{"compound": "zinc blende Al0.67Sc0.33N with Ti on 8.33% of the cation sites and C on 8.33% of the anion sites", "system": "stress-free, one quasi-random Al28Sc16Ti4C4N44 cell", "method": "HSE06 on r2SCAN+rVV10 geometries", "remark": "not checked against measurements", "ΔEv relative to wurtzite (anion alignment) [eV]": -0.11, "conduction band minimum relative to that of the wurtzite phase, anion-aligned [eV]": -0.73}
{"compound": "zinc blende GaN doped with 8.33% Cr on the cation sites", "system": "0 GPa, Ga44Cr4N48 quasirandom supercell, single configuration", "method": "HSE06 on r2SCAN+rVV10 geometries", "remark": "not checked against measurements", "ΔEv relative to wurtzite (anion alignment) [eV]": 0.35, "conduction band minimum relative to that of the wurtzite phase, anion-aligned [eV]": -0.14}